When magnesium replacing lithium (site 1 of 2) in wurtz-kesterite GeLi2Se4Zn (1 in 8) is calculated with DFT (r2SCAN), the unit-cell parameter a is 6.612 Å, the cell length b is 6.946 Å, the unit-cell edge length c is 10.58 Å, the average distance from the dopant site to its 4 nearest neighbors is 2.579 Å and the lattice volume change on a per-atom basis is 1.267 %.
When manganese replacing zirconium in trigonal Hf3IrSb2Zr3 (space group P31m) (1 in 9) is calculated with DFT (r2SCAN), the unit-cell parameter a is 7.786 Å, the unit-cell edge length c is 3.658 Å, the average distance from the dopant site to its 13 nearest neighbors is 3.225 Å and the lattice volume change on a per-atom basis is -0.410 %.